Computed values

With GFN1-xTB (tight binding), we obtain for Nb2Mo3Se10 [Cm, monoclinic] (at p = 1 GPa) (remark: doubtful: the average over energy may be far from the value at the Fermi level itself, and can even change the other way) a density of states within about 0.4 eV of the Fermi energy of 0.634 states/eV per atom.